Computed values

According to PBEsol ΔSCF on r2SCAN geometries, the (Cl_S + Ta_W) complex in 2H-tungsten disulfide (2H polytype, at the measured lattice, charge 0, atom: S with 2 W at 2.41 Å and 1 Ta at 2.43 Å, 2.4 Å from the defect) (remark: such values missed their lab check, which had only other elements) has a binding-energy shift of the S 2p photoemission peak from its position in the defect-free material of -0.24 eV.